{"formula": "clean Ru(0001) surface", "case": "reaction RuO4 → RuO3* + O* at a full inhibitor layer of HCOOH (bound by HCOOH → CHO2* + ½ H2; 7.6 per nm²), 1.57 nm² supercell", "xc": "r²SCAN+rVV10", "remark": "other bonds change too", "shorter of the two Ru-O distances involved in the reaction at the transition state [Å]": 2.08, "longer of the two reacting Ru-O distances at the TS [Å]": 2.17}